CaPb4Te4Se (space group I4/m) by SG4 => hole effective mass m_h* harmonically averaged over directions 0.191 m_0
Mg2Rh (space group P-62m) by OFR2 => electronic DOS in a window of about ±0.2 eV centered on the Fermi energy 0.352 states/eV per atom